Calculated properties

PBEsol on HSE06 geometries gives Si on Ga's site next to a vacancy of Ga in zinc-blende GaP (F-43m) (charge 0, spin 1, about Cs symmetry, nucleus: P with 1 Si at 2.23 Å and 2 Ga at 2.38 Å, 3.69 Å from the atom with the most spin) (remark: rough, as it's sensitive to the k-mesh; the isotropic part lacks core polarization; in a test radical the isotropic part was over 25% off the all-electron value) an isotropic component of the phosphorus-31 hyperfine tensor of 51.0 MHz and a b(³¹P) (A∥ = a + 2b) of 11.6 MHz.